Simulation summary

1. CH₃O(ads) → CH₃(ads) + O(ads) on HfN(100) with mixed Hf/N termination: optB88-vdW//rev-vdW-DF2 (remark: not checked against measurements) reaction energy (each species adsorbed separately) -0.63 eV
2. reaction SiH₂Br₂* → SiHBr₂* + H* on Si-terminated ZrSi₂(021) (axes c < a < b): RPBE//rev-vdW-DF2 (remark: not checked against measurements) reaction energy (each species adsorbed separately) -1.07 eV
3. (101)-oriented alpha-cristobalite SiO₂ with 4.9 Q3 Si-OH surface sites per nm², band of the antisymmetric Mo-Cl stretch of Cl bonded to Mo (one mode per cell) at the reacting site after the step O-MoCl4* + AlMe3 → O-MoMeCl3* + AlMe2Cl (earlier: MoCl5 binds at O-H and loses Cl as HCl), simulation cell of 1.6 nm²: DFT-PBEsol (remark: the product may have lower forms) mean length of the stretching bonds 2.276 Å
4. β-Si₃N₄(0001) surface terminated with 6.0 NH₂ and 6.0 NH per nm², band of the Si-N stretch of NH2 bonded to Hf and Si (4 modes per cell) at the reacting site after the step N-H* + HfCl4 → N-HfCl3* + HCl, simulation cell of 1.5 nm²: DFT-PBEsol (remark: such values missed their lab check in r2SCAN+rVV10; the product may have lower forms) harmonic wavenumber (intensity-weighted mean) 787 cm-1